gaseous PS2, name: phosphorus disulfide | r2SCAN-D4//ωB97X-D3(BJ) (remark: not checked against measurements) | ionisation energy (vertical): 9.31 eV | first adiabatic ionization energy (cation relaxes to a rearranged structure): 8.76 eV | vertical EA: 2.35 eV | EA_ad: 2.87 eV | E(neutral) − E(anion) at the anion's equilibrium geometry: 3.11 eV
gaseous MnMe, name: methylmanganese | ωB97M-V//ωB97X-D3(BJ) (remark: a ground state's spin is unsure) | ionisation energy (vertical): 6.67 eV
gaseous GeH(OH)3, name: trihydroxygermane | ωB97M-V//ωB97X-D3(BJ) (remark: not checked against measurements) | ionisation energy (vertical): 11.57 eV | IP_ad: 10.70 eV
gaseous Si(NMe2)(OMe)3, name: (dimethylamino)trimethoxysilane | B2GP-PLYP-D3(BJ)//ωB97X-D3(BJ) (remark: not checked against measurements) | ionisation energy (vertical): 8.41 eV | IP_ad: 7.64 eV
gaseous Fe(O2CH)2, name: bis(formato)iron | ωB97M-V//ωB97X-D3(BJ) (remark: not checked against measurements) | ionisation energy (vertical): 9.47 eV | IP_ad: 9.00 eV | adiabatic electron affinity (anion optimises to a rearranged structure): 1.23 eV | anion vertical detachment energy (after anion rearrangement): 2.34 eV
gaseous Co(NH2), name: amidocobalt | ωB97M-V//ωB97X-D3(BJ) (remark: not checked against measurements; spin-contaminated) | ionisation energy (vertical): 7.49 eV | IP_ad: 7.32 eV | vertical EA: 0.77 eV | EA_ad: 0.84 eV | E(neutral) − E(anion) at the anion's equilibrium geometry: 0.84 eV
gaseous Ta(NtBu)(NMe2)2, name: (tert-butylimido)bis(dimethylamido)tantalum | r2SCAN-D4//ωB97X-D3(BJ) (remark: not checked against measurements) | ionisation energy (vertical): 6.44 eV | IP_ad: 5.83 eV | vertical EA: 0.35 eV | EA_ad: 0.43 eV | E(neutral) − E(anion) at the anion's equilibrium geometry: 0.43 eV
gaseous FCN, name: cyanogen fluoride | B2GP-PLYP-D3(BJ)//ωB97X-D3(BJ) | ionisation energy (vertical): 13.64 eV | IP_ad: 13.24 eV | EA_ad: 0.32 eV
gaseous BMe2I, name: iododimethylborane | B2GP-PLYP-D3(BJ)//ωB97X-D3(BJ) | ionisation energy (vertical): 9.28 eV | IP_ad: 9.10 eV
gaseous HI, name: hydrogen iodide | PBE0-D3(BJ)//ωB97X-D3(BJ) | ionisation energy (vertical): 10.25 eV
gaseous TaCl(NH2), name: amidochlorotantalum | r2SCAN-D4//ωB97X-D3(BJ) (remark: not checked against measurements; a ground state's spin is unsure) | ionisation energy (vertical): 7.25 eV | IP_ad: 7.02 eV | vertical EA: 0.56 eV | EA_ad: 0.64 eV | E(neutral) − E(anion) at the anion's equilibrium geometry: 0.87 eV
gaseous Cu(acac)(NH3), name: (acetylacetonato)(ammine)copper | r2SCAN-D4//ωB97X-D3(BJ) (remark: not checked against measurements; the double hybrid and the other functionals disagree) | ionisation energy (vertical): 6.58 eV | IP_ad: 6.22 eV
gaseous Sb(SiMe3), name: (trimethylsilyl)antimony | r2SCAN-D4//ωB97X-D3(BJ) (remark: not checked against measurements) | ionisation energy (vertical): 7.98 eV | first adiabatic ionization energy (cation relaxes to a rearranged structure): 7.60 eV | vertical EA: 1.33 eV | EA_ad: 1.46 eV | E(neutral) − E(anion) at the anion's equilibrium geometry: 1.56 eV
gaseous Ni(CO)2(OH2), name: aquadicarbonylnickel | r2SCAN-D4//ωB97X-D3(BJ) (remark: not checked against measurements; the double hybrid and the other functionals disagree) | ionisation energy (vertical): 7.87 eV | IP_ad: 7.44 eV | electron affinity (adiabatic, anion in loosely held pieces): 0.53 eV | vertical detachment energy of the anion (weakly bound fragments): 1.38 eV
gaseous MgH(OEt), name: ethoxohydridomagnesium | r2SCAN-D4//ωB97X-D3(BJ) (remark: not checked against measurements) | ionisation energy (vertical): 9.06 eV | IP_ad: 8.73 eV | EA_ad: 0.39 eV | E(neutral) − E(anion) at the anion's equilibrium geometry: 0.93 eV
gaseous CrF3, name: chromium trifluoride | ωB97M-V//ωB97X-D3(BJ) (remark: not checked against measurements) | ionisation energy (vertical): 11.71 eV | IP_ad: 11.44 eV | vertical EA: 1.30 eV | EA_ad: 2.44 eV | E(neutral) − E(anion) at the anion's equilibrium geometry: 3.55 eV
gaseous In(CH2Ph)Cl2, name: (benzyl)dichloroindium | B2GP-PLYP-D3(BJ)//ωB97X-D3(BJ) (remark: not checked against measurements) | ionisation energy (vertical): 8.77 eV | IP_ad: 8.33 eV | vertical EA: 0.46 eV | EA_ad: 1.84 eV | E(neutral) − E(anion) at the anion's equilibrium geometry: 2.78 eV
gaseous MoCl3(OMe), name: trichloro(methoxo)molybdenum | ωB97M-V//ωB97X-D3(BJ) (remark: not checked against measurements) | ionisation energy (vertical): 8.59 eV | IP_ad: 8.21 eV | vertical EA: 1.47 eV | EA_ad: 2.48 eV | E(neutral) − E(anion) at the anion's equilibrium geometry: 3.36 eV
gaseous Ge(OH)4, name: tetrahydroxygermane | CCSD(T)//ωB97X-D3(BJ) (remark: not checked against measurements) | ionisation energy (vertical): 12.11 eV | IP_ad: 11.14 eV | EA_ad: -0.14 eV | E(neutral) − E(anion) at the anion's equilibrium geometry: 2.12 eV
gaseous MgO, name: magnesium monoxide | PBE0-D3(BJ)//ωB97X-D3(BJ) (remark: not checked against measurements) | ionisation energy (vertical): 7.78 eV | IP_ad: 7.75 eV | EA_ad: 1.66 eV | E(neutral) − E(anion) at the anion's equilibrium geometry: 1.68 eV
gaseous Mo(PH3), name: (phosphine)molybdenum | CCSD(T)//ωB97X-D3(BJ) (remark: not checked against measurements; a species has a lower, rearranged form) | ionisation energy (vertical): 5.64 eV | IP_ad: 5.60 eV | vertical EA: 0.47 eV
gaseous SnMe(NMe2)3, name: tris(dimethylamido)(methyl)tin | r2SCAN-D4//ωB97X-D3(BJ) (remark: not checked against measurements) | ionisation energy (vertical): 6.83 eV | IP_ad: 6.68 eV | EA_ad: 0.33 eV | E(neutral) − E(anion) at the anion's equilibrium geometry: 1.45 eV
gaseous AsH(NH2), name: amidohydridoarsenic | CCSD(T)//ωB97X-D3(BJ) (remark: not checked against measurements) | ionisation energy (vertical): 7.53 eV | IP_ad: 7.34 eV | vertical EA: 0.30 eV | EA_ad: 0.81 eV | E(neutral) − E(anion) at the anion's equilibrium geometry: 1.09 eV
gaseous Ta(SH)2, name: bis(sulfanyl)tantalum | PBE0-D3(BJ)//ωB97X-D3(BJ) (remark: not checked against measurements; a ground state's spin is unsure) | ionisation energy (vertical): 7.35 eV | first adiabatic ionization energy (cation relaxes to a rearranged structure): 6.17 eV | vertical EA: 1.16 eV | EA_ad: 1.26 eV | E(neutral) − E(anion) at the anion's equilibrium geometry: 1.40 eV